formula, space group, case, functional, remark, result, experimental value
ReNiAs, F-43m, in the ReNiSb lattice, rSCAN, -, DOS near EF (about ±0.2 eV) 0.580 states/eV per atom; mean Fermi velocity ⟨vF⟩ 4.614 10⁵ m/s; near-EF spin polarization -9.04 %; maximum site-projected spin moment 2.397 μ_B, -
CeRu2Si2, I4/mmm, -, rSCAN, -, DOS near EF (about ±0.2 eV) 1.022 states/eV per atom; near-EF spin polarization 37.13 %; maximum site-projected spin moment 0.369 μ_B, -
ordered NiSi0.5Ge0.5, Pmc21, "-2.25% strain along [010], no Poisson relaxation", DFT-PBE, -, DOS near EF (about ±0.2 eV) 0.282 states/eV per atom; total energy per atom referenced to zero strain 4.225 meV per atom; σ_uniaxial (tensile > 0) -4.498 GPa, -
CrRuAs2, Pmc21, on the lattice of CrFeAs2, SCAN, -, DOS near EF (about ±0.2 eV) 0.400 states/eV per atom; near-EF spin polarization -16.45 %; maximum site-projected spin moment 2.296 μ_B, -
RuVO4, Cmmm, -, DFT-PBEsol, -, DOS near EF (about ±0.2 eV) 0.573 states/eV per atom, -
OsAgS3, R3c, (0001) in-plane biaxial strain of +2%, LDA (VWN), -, DOS near EF (about ±0.2 eV) 0.713 states/eV per atom, -
RbAgF3, Pm-3m, -, DFT (LDA), -, DOS near EF (about ±0.2 eV) 0.257 states/eV per atom; VRH shear modulus G 21.98 GPa; polycrystalline Young's modulus (Hill) 60.52 GPa; C11 131.6 GPa; C12 57.06 GPa; C44 15.20 GPa, -
MoReTe4, P-6m2, -, DFT-PBE, -, DOS near EF (about ±0.2 eV) 0.489 states/eV per atom; near-EF spin polarization 39.04 %; maximum site-projected spin moment 0.704 μ_B, -
La2CuTiS6, Fm-3m, -, DFT-r2SCAN, -, DOS near EF (about ±0.2 eV) 0.281 states/eV per atom, -
Cr3Mn3Zn2C2, P4mm, -, DFT-PBE, -, DOS near EF (about ±0.2 eV) 0.984 states/eV per atom; near-EF spin polarization 23.37 %; maximum site-projected spin moment 2.461 μ_B, -
tantalum arsenide, P63mc, -, rev-vdW-DF2, -, DOS near EF (about ±0.2 eV) 1.140 states/eV per atom; mean Fermi velocity ⟨vF⟩ 4.228 10⁵ m/s; relative total energy (I41md phase taken as zero) 732.0 meV per atom, -
InLiO, P4/mmm, (110) in-plane biaxial strain of +3%, DFT-PBEsol, -, DOS near EF (about ±0.2 eV) 0.165 states/eV per atom; mean Fermi velocity ⟨vF⟩ 7.180 10⁵ m/s; average of the two in-plane principal stresses (tension taken as positive) 4.090 GPa, -
TaZrSi2, Pmc21, -, DFT-PBEsol, -, DOS near EF (about ±0.2 eV) 0.426 states/eV per atom, -
ordered Hf0.5Ti0.5C, R-3m, "-2.25% biaxial strain in (0001), no Poisson relaxation", LAK, -, DOS near EF (about ±0.2 eV) 0.115 states/eV per atom, -
Sn2Ge3, Cm, +1.5% biaxial strain in the (001) plane, DFT (LDA), -, DOS near EF (about ±0.2 eV) 0.071 states/eV per atom, -
Pt3Ni3Ge2Si, Pm, -4.5% biaxial strain in the (001) plane, DFT-PBEsol, -, DOS near EF (about ±0.2 eV) 0.256 states/eV per atom; total energy per atom referenced to zero strain 42.21 meV per atom; average of the two in-plane principal stresses (tension taken as positive) -11.88 GPa, -
TiRuCN, R3m, -, DFT-PBE, -, DOS near EF (about ±0.2 eV) 0.667 states/eV per atom; mean Fermi velocity ⟨vF⟩ 2.443 10⁵ m/s, -
SrCu2As2, P-3m1, -, DFT-r2SCAN, -, DOS near EF (about ±0.2 eV) 0.659 states/eV per atom, -
CrMnSTe, P3m1, -, DFT-PBE, -, DOS near EF (about ±0.2 eV) 0.537 states/eV per atom; mean Fermi velocity ⟨vF⟩ 2.653 10⁵ m/s; near-EF spin polarization -63.26 %; maximum site-projected spin moment 3.423 μ_B, -
alpha-tungsten, -, -, DFT-PBE, -, DOS near EF (about ±0.2 eV) 0.452 states/eV per atom; mean Fermi velocity ⟨vF⟩ 8.114 10⁵ m/s; VRH shear modulus G 147.4 GPa; polycrystalline Young's modulus (Hill) 380.6 GPa; C11 512.8 GPa; C12 199.7 GPa, "shear modulus 161 GPa (approximate value), Young's modulus 410 GPa (bcc, 293 K), C11 523.3 GPa (single crystal, 300 K, adiabatic), C12 198 GPa (bcc, single crystal, 298 K)"
GePb8C, Imm2, -, DFT-PBEsol, -, DOS near EF (about ±0.2 eV) 0.437 states/eV per atom, -
CaF2-type cobalt disilicide, -, "+3% strain along [110], no Poisson relaxation", DFT-PBE, -, DOS near EF (about ±0.2 eV) 0.344 states/eV per atom; mean Fermi velocity ⟨vF⟩ 7.334 10⁵ m/s, -
In2AlBi3, P3m1, -, DFT-PBE, doubtful, DOS near EF (about ±0.2 eV) 0.071 states/eV per atom, -
Co2PtSi6, P-3m1, -, MS2, -, DOS near EF (about ±0.2 eV) 0.249 states/eV per atom, -